Simulation summary

Compound & Symmetry & Functional & Volume [Å³ per atom] \\
\hline
CoPdAs6 & C2/m & MACE-MPA-0 (machine-learned potential) & 19.2 \\